Calculated properties

Within PBEsol, polar orthorhombic (Pca21) ZrO2 with N on 3.12% of the anion sites and H on 3.12% of the anion sites (stress-free, Zr32O60N2H2 cell, lowest unconstrained path found for polarization reversal in 32 formula units) (remark: not checked against measurements; its saddle is one of uniform reversal) is found to have a switching barrier E$_{b}$ of 33.6 meV per formula unit.

polar orthorhombic (Pca21) HfO2 with Gd on 6.25% of the cation sites and compensating vacancies on 1.56% of the O sites ((001) film at -3% biaxial strain, one quasi-random Hf30Gd2O63 cell, uniform polarization reversal with oxygen crossing the cation planes, through Pbcm) was studied in r2SCAN+rVV10 (remark: not checked against measurements), where its switching barrier E$_{b}$ equals 122.1 meV per formula unit, its energy difference between the reversed and initial states at fixed dopant positions equals 3.0 meV per formula unit and its P$_{sp}$ (half the switching charge along c) equals 65.8 μC/cm².

AlN in the wurtzite structure with 12.5% Mg and 12.5% Hf cation substitution and with doped and dopant-free cation planes alternating along c (stress-free, Al36Mg6Hf6N48 cell, uniform polarization reversal through the layered hexagonal structure) was studied in r2SCAN+rVV10 (remark: not checked against measurements), where its switching barrier E$_{b}$ equals 142.5 meV per formula unit, its energy difference between the reversed and initial states at fixed dopant positions equals 0.0 meV per formula unit and its P$_{sp}$ (half the switching charge along c) equals 124.0 μC/cm².

Si-doped, O-deficient polar orthorhombic Pca2_1 Hf$_{0.5}$Zr$_{0.5}$O$_{2}$ with Si on 6.25% of cation sites and uncompensated vacancies on 1.56% of O sites (stress-free, one quasi-random Hf15Zr15Si2O63 cell, uniform polarization reversal with oxygen crossing the cation planes, through Pbcm) was studied in LDA (remark: not checked against measurements), where its switching barrier E$_{b}$ equals 182.2 meV per formula unit, its energy difference between the reversed and initial states at fixed dopant positions equals 9.8 meV per formula unit and its P$_{sp}$ (half the switching charge along c) equals 82.9 μC/cm².

Within PBEsol, magnesium- and germanium-codoped wurtzite GaN, with 16.7% and 16.7% of cation sites occupied, respectively (stress-free, one quasi-random Ga32Mg8Ge8N48 cell, lowest unconstrained path found for polarization reversal in 48 formula units) (remark: not checked against measurements) is found to have a switching barrier E$_{b}$ of 98.7 meV per formula unit.

Within PBEsol, N-substituted o-Hf$_{0.5}$Zr$_{0.5}$O$_{2}$ (Pca2₁, polar) with N on 3.12% of anion sites and compensating vacancies on 1.56% of O sites ((111) film at -2% biaxial strain, one quasi-random Hf16Zr16O61N2 cell, uniform polarization reversal with the polar and spacer layers swapping roles) (remark: not checked against measurements) is found to have a switching barrier E$_{b}$ of 59.9 meV per formula unit, an energy difference between the reversed and initial states at fixed dopant positions of 41.5 meV per formula unit and a P$_{sp}$ (half the switching charge along c) of 55.1 μC/cm².

Within r2SCAN, Gd-doped wurtzite GaN with Gd on 33.3% of cation sites ((0001) film at -3% biaxial strain, one quasi-random Ga32Gd16N48 cell, lowest unconstrained path found for polarization reversal in 48 formula units) (remark: not checked against measurements) is found to have a switching barrier E$_{b}$ of 39.3 meV per formula unit.

calcium- and silicon-codoped wurtzite GaN, with 8.33% and 8.33% of cation sites occupied, respectively ((0001) film at -2% biaxial strain, one quasi-random Ga40Ca4Si4N48 cell, lowest unconstrained path found for polarization reversal in 48 formula units) was studied in PBEsol (remark: not checked against measurements), where its switching barrier E$_{b}$ equals 100.0 meV per formula unit.

Pca2₁ HfO$_{2}$ with 6.25% Y on cation sites, compensated by vacancies on 1.56% of O sites ((001) film at -3% biaxial strain, one quasi-random Hf30Y2O63 cell, uniform polarization reversal with oxygen crossing the cation planes, through Pbcm) was studied in PBEsol (remark: not checked against measurements), where its switching barrier E$_{b}$ equals 124.8 meV per formula unit, its energy difference between the reversed and initial states at fixed dopant positions equals 2.2 meV per formula unit and its P$_{sp}$ (half the switching charge along c) equals 66.5 μC/cm².

Within PBEsol, polar o-ZrO$_{2}$ co-doped on the cation sublattice with Sc (6.25%) and W (3.12%) (stress-free, one quasi-random Zr29Sc2WO64 cell, lowest unconstrained path found for polarization reversal in 32 formula units) (remark: not checked against measurements) is found to have a switching barrier E$_{b}$ of 32.4 meV per formula unit.

magnesium- and zirconium-codoped wurtzite AlN, with 16.7% and 16.7% of cation sites occupied, respectively ((0001) film at -1% biaxial strain, one quasi-random Al32Mg8Zr8N48 cell, uniform polarization reversal through the layered hexagonal structure) was studied in HSE06 on r2SCAN+rVV10 geometries (remark: not checked against measurements), where its switching barrier E$_{b}$ equals 315.5 meV per formula unit.

Pca2₁ Hf$_{0.5}$Zr$_{0.5}$O$_{2}$ with 3.12% Ba on cation sites, compensated by vacancies on 1.56% of O sites ((001) film at -3% biaxial strain, one quasi-random Zr16Hf15BaO63 cell, uniform polarization reversal with oxygen crossing the cation planes, through Pbcm) was studied in HSE06 on r2SCAN+rVV10 geometries (remark: not checked against measurements), where its switching barrier E$_{b}$ equals 122.5 meV per formula unit.

Within HSE06 on r2SCAN+rVV10 geometries, polar orthorhombic ZrO$_{2}$ (space group 29) with a cation-site Ti fraction of 12.5% ((001) film at -2% biaxial strain, one quasi-random Zr28Ti4O64 cell, uniform polarization reversal through the tetragonal structure) (remark: not checked against measurements) is found to have a switching barrier E$_{b}$ of 46.9 meV per formula unit.

Within HSE06 on r2SCAN+rVV10 geometries, Ca-doped wurtzite ZnO with Ca on 25% of cation sites ((0001) film at -1% biaxial strain, one quasi-random Zn36Ca12O48 cell, uniform polarization reversal through the layered hexagonal structure) (remark: not checked against measurements) is found to have a switching barrier E$_{b}$ of 268.0 meV per formula unit.

Within PBEsol, polar orthorhombic (Pca21) ZrO2 ((011) film at -1% biaxial strain, lowest unconstrained path found for polarization reversal in 32 formula units) (remark: not checked against measurements) is found to have a switching barrier E$_{b}$ of 29.6 meV per formula unit.

calcium- and tin-codoped wurtzite GaN, with 12.5% and 12.5% of cation sites occupied, respectively (stress-free, one quasi-random Ga36Ca6Sn6N48 cell, uniform polarization reversal through the layered hexagonal structure) was studied in HSE06 on r2SCAN+rVV10 geometries (remark: not checked against measurements), where its switching barrier E$_{b}$ equals 356.4 meV per formula unit.